Compound; Space group; System; Functional; max. atomic spin moment ms [Bohr magnetons]
antiperovskite Fe3RhN; Pm-3m, cubic; biaxially strained by -0.5% in the (001) plane; HSEsol; 3.115
monoclinic KVOF3; C2/m, monoclinic; -; DFT-r2SCAN; 1.070
trigonal BaMnP2O8; P-3m1, trigonal; -; PBE+U; 3.140
hexagonal ordered Rb0.5K1.5VO3; P63/mcm, hexagonal; -; PBE+U; 1.090